Simulation summary

Within SCAN+rVV10, a neutral In vacancy in In2TeSe (R-3m) (28-atom cell, from the pure elements) (remark: doubtful: it includes the strain energy of another functional's geometry) is found to have a formation energy of 0.17 eV.
the Ga2S2Te (0 1 0) surface (Cc, monoclinic) (6.9 Å film) was studied in LDA, where its calculated lowest direct bandgap equals 0.967 eV.
A C-on-O substitution in Zr6NO (R32, rhombohedral) (1 in 4) was studied in r²SCAN (remark: doubtful: a label or description may not fit the structure that was computed), where its lattice parameter a equals 5.669 Å, its lattice parameter c equals 31.54 Å, its mean dopant-site bond length (CN = 6) equals 2.282 Å and its ΔV/V (per-atom volumes) equals 0.871 %.
Within GGA-PBEsol, a Rh-on-Si substitution in Bi2Si3O9 (P63/m, hexagonal) (1 in 6) is found to have a M_tot per cell of 1 μB and a maximum local spin moment of 0.450 μB.
AgSbS2 (Pnma, orthorhombic) was studied in GGA-PBEsol (remark: doubtful), where its CBM effective mass equals 0.33 m_e.
Within HISS, a (1 0 0) slab of lanthanum tin selenide La4SnSe3 (I4/mmm, tetragonal) (15.4 Å film) (remark: doubtful: it includes the strain energy of another functional's geometry) is found to have a specific surface energy of 0.54 J m⁻².
Within r²SCAN, As substituting for Ir in VIr3 (Pm-3m) (1 in 24) is found to have a lattice parameter a of 3.814 Å, a mean dopant-site bond length (CN = 12) of 2.737 Å and a ΔV/V (per-atom volumes) of 0.326 %.
the nickel vanadium oxide NiVO4 (C2/m, monoclinic) was studied in r2SCAN+rVV10, where its density of states within about 0.4 eV of the Fermi energy equals 0.199 states/eV per atom, its spin polarization ratio near the Fermi energy equals 95.04 % and its maximum local spin moment equals 0.926 μB.
Within TPSSh, Mg2AgAuIn2Te6 (P1, triclinic) (remark: doubtful: it includes the strain energy of another functional's geometry) is found to have an excess enthalpy over a mechanical mixture of Cm MgAgInTe3 and Cm MgAuInTe3 of 0.738 meV/atom.
the HfSn2SiO8 (0 1 0) surface (Immm, orthorhombic) (9.8 Å film) was studied in r²SCAN, where its calculated VBM–CBM gap equals 1.55 eV.
Within GGA-PBEsol, Mg2ZnS2Te (Cmc21) is found to have a bulk modulus K of 55 GPa.
An Al-on-Hg substitution (site 5 of 5) in CdHg5STe5 (Cm, monoclinic) (1 in 15) was studied in r²SCAN, where its lattice parameter a equals 15.09 Å, its cell length b equals 4.601 Å, its lattice parameter c equals 12.85 Å, its mean dopant-site bond length (CN = 4) equals 2.655 Å and its ΔV/V (per-atom volumes) equals -0.410 %.
A neutral missing Zr atom (site 2 of 3) in hafnium zirconium nitride Hf3Zr5N8 (P-1, triclinic) (32-atom cell) was studied in r²SCAN, where its average nearest-neighbor outward relaxation at the defect site equals 0.091 Å and its max. displacement of host atoms equals 0.112 Å.
Within r2SCAN+D4, the (110) surface of Sr2AgBi (Fm-3m) (8.4 Å film) is found to have a specific surface energy of 0.59 J m⁻².
Hf3Ti4N7 (I4mm) was studied in GGA-PBEsol, where its density of states within about 0.4 eV of the Fermi energy equals 0.387 states/eV per atom.
Within HSE12s, a (1 0 0) slab of hafnium titanium molybdenum silicide Hf2TiMoSi2 (P21/m, monoclinic) (13.8 Å film) is found to have an E_vac − EF of 3.09 eV.
the La3As2S (0 1 0) surface (Immm, orthorhombic) (9.0 Å film) was studied in HSE, where its density of states within about 0.2 eV of the Fermi energy equals 0.232 states/eV per atom.
Within SevenNet-0 (machine-learned potential), the intermetallic GdCd2 (11-20) surface (P6/mmm, hexagonal) (4.9 Å film) is found to have a specific surface energy of 0.63 J m⁻².
the intermetallic AgSn5 (1 0 0) surface (Cmmm, orthorhombic) (7.5 Å film) was studied in r²SCAN, where its specific surface energy equals 0.34 J m⁻².
The (001) surface of TiTaO4 (P2/c) (10.0 Å film) was studied in r²SCAN, where its CBM depth below vacuum equals 3.62 eV.
the intermetallic Y3Sc7 (1 0 0) surface (C2/m, monoclinic) (8.3 Å film) was studied in HSE (remark: doubtful: it includes the strain energy of another functional's geometry), where its specific surface energy equals 1.20 J m⁻².
Within GGA-PBEsol, a Hg-on-In substitution (site 2 of 2) in thallium indium iodide TlIn4I5 (C2/m, monoclinic) (1 in 12) is found to have a calculated width of the largest electronic gap close to EF of 0.776 eV and a calculated HOMO-LUMO gap of 0.000 eV.
the CdAl4As4Se (11-20) surface (R3m, rhombohedral) (8.1 Å film) was studied in LAK, where its CBM depth below vacuum equals 3.81 eV.
Within SevenNet-l3i5 (machine-learned potential), the indium bismuth oxide InBiO2 (R-3m, rhombohedral) is found to have a cell volume per atom of 17.3 Å³ per atom.
Within r²SCAN, the intermetallic Co4Ni3 (0001) surface (P63/m, hexagonal) (7.9 Å film) is found to have a density of states within about 0.2 eV of the Fermi energy of 0.955 states/eV per atom, a spin polarization ratio near the Fermi energy of -72.33 % and a maximum local spin moment of 2.034 μB.
Within r²SCAN, a (11-20) slab of lanthanum gallium telluride La2GaTe (R-3m, rhombohedral) (6.5 Å film) is found to have a calculated VBM–CBM gap of 0.00 eV.
Cd5InHg2Zn4S12 (P3m1) (middle pair) was studied in r²SCAN (remark: doubtful: the reference from which the result counts may be unsound), where its pairwise interaction energy ΔE_int (positive = repulsive) equals 0.083 eV.
A free-standing 2D crystal of In2Ga4Te3S3 (Cm, monoclinic) (2 layers) was studied in r2SCAN+D3(BJ)-ATM, where its directionally averaged hole effective mass (harmonic mean) equals 0.285 m_e.
Within HSE, a (0 0 1) slab of calcium copper phosphide CaCu4P2 (P42/mnm, tetragonal) (3.7 Å film) (remark: doubtful: this k-mesh is coarse for a metal) is found to have a CBM depth below vacuum of 3.27 eV.
Within optB88-vdW, Rh4NiPdZn6 (I4/mmm) is found to have a density of states within about 0.4 eV of the Fermi energy of 0.582 states/eV per atom.
Within GGA-PBEsol, intermetallic Ni6AgCu (P-1, triclinic) (remark: doubtful: it relaxed to a cell whose proportions differ from the given one's by over 8%) is found to have a magnetic moment per atom of 0.39 μ_B/atom.
Within r2SCAN+rVV10, a (10-10) slab of lanthanum chromium aluminum germanide La3CrAl3Ge2 (P-62m, hexagonal) (6.2 Å film) is found to have a density of states within about 0.2 eV of the Fermi energy of 0.436 states/eV per atom, a spin polarization ratio near the Fermi energy of -14.73 % and a maximum local spin moment of 3.756 μB.